Calculated properties

formula  system  functional  remark  infrared intensity (per cell, field normal to the surface) [km/mol]
otherwise H-covered Si(110)  band of the Si-H stretch of SiH3 bonded to Ge (2 modes per cell) at the reacting site after the step SiH4(g) → SiH3* + H* (at two bonded surface atoms (bare Ge and bare Ge)), 1.3 nm² cell  rev-vdW-DF2  not checked against measurements; the product may have lower forms  32